With r²SCAN, we obtain for FeV₂N₃ (P6̄m2) a ΔEf of -0.90 eV/atom.

Calculations on MoGeSi (P4/nmm) with r²SCAN yield a calculated density of 7.26 g/cm³, an E_coh of 5.03 eV/atom and a DOS at EF of 0.117 per eV per atom.